Simulation summary

formula, system, functional, remark, smallest bonded Co–Co distance [Å], longest Co–Co bond [Å], minimum Co–C bond distance to the adsorbed species [Å], longest Co–C(ads) bond length [Å]
bare Co(0001), "surface Co atom (bonded to 9 Co, and to 2 C of the adsorbate; 0.1 Å above the adsorbate-free surface's top heavy atom; one of 2 alike) beside intact adsorbed PhSH, coverage 1.19 per nm²", r2SCAN+rVV10, "at best metastable, as a reacted form is lower", 2.42, 2.58, 2.03, 2.37